chromium diarsenide (space group C2/m, no. 12), [001] axis strained by +4.5%, remaining dimensions unchanged | HSE | calculated band-gap energy: 0.0 eV